crystal; space group; theory; K_0 [GPa]
monoclinic BrCl2HLi4; P2/m, No. 10; GGA-PBEsol; 29